First-principles data

[r2SCAN] Hf8Tl2Al2N5 in No. 164: shear modulus = 93 GPa, Young's modulus = 232 GPa
[r2SCAN] FeCoB in Ima2: shear modulus = 145 GPa, Young's modulus = 367 GPa
[r2SCAN] Sr5NiPd2Zn2 in No. 36: shear modulus = 17 GPa, Young's modulus = 43 GPa
[r2SCAN] ScTaO4 in No. 12: shear modulus = 58 GPa, Young's modulus = 157 GPa
[r2SCAN] Sr7Ga2Te8 in R-3m: shear modulus = 14 GPa, Young's modulus = 37 GPa
[r2SCAN] Cu3Zr4N4S4 in R-3m: shear modulus = 53 GPa, Young's modulus = 140 GPa
[r2SCAN] Si2O(BO3)2 in No. 150: shear modulus = 14 GPa, Young's modulus = 30 GPa
[r2SCAN] LiMgScTeO6 in No. 1: shear modulus = 64 GPa, Young's modulus = 164 GPa
[r2SCAN] Mg3Hf4NbN8 in No. 115: shear modulus = 176 GPa, Young's modulus = 423 GPa
[r2SCAN] GaRh2O6 in No. 136: shear modulus = 103 GPa, Young's modulus = 270 GPa
[r2SCAN] CsSc9Ir8Pt4Al5Te2 in No. 47: shear modulus = 49 GPa, Young's modulus = 123 GPa
[r2SCAN+rVV10] ZnGa2SiAs4 in P-42m: shear modulus = 48 GPa, Young's modulus = 119 GPa
[r2SCAN] Zr3WOs3 in No. 148: shear modulus = 110 GPa, Young's modulus = 284 GPa
[r2SCAN] LaLuO2 in R-3m: shear modulus = 96 GPa, Young's modulus = 232 GPa
[PBEsol] Mn2InN in P63/mmc: shear modulus = 86 GPa, Young's modulus = 220 GPa
[r2SCAN] Cs2CaF4 in I4/mmm: shear modulus = 17 GPa, Young's modulus = 43 GPa
[r2SCAN+U] Ni4Al2Ti9O25 in No. 11: shear modulus = 79 GPa, Young's modulus = 208 GPa
[r2SCAN] CsHf2N3 in No. 166: shear modulus = 48 GPa, Young's modulus = 130 GPa
[r2SCAN+rVV10] Ba3Pb2(BO3)3Br in No. 20: shear modulus = 26 GPa, Young's modulus = 68 GPa
[r2SCAN] Na2BiCu4O8 in No. 139: shear modulus = 34 GPa, Young's modulus = 93 GPa
[r2SCAN] Mn2Fe6GeAs7 in No. 6: shear modulus = 67 GPa, Young's modulus = 158 GPa
[r2SCAN] Cs16W7O29 in No. 1: shear modulus = 7 GPa, Young's modulus = 19 GPa
[r2SCAN] SrRh4Si3 in No. 123: shear modulus = 65 GPa, Young's modulus = 161 GPa
[r2SCAN] FeCoB8 in No. 31: shear modulus = 187 GPa, Young's modulus = 456 GPa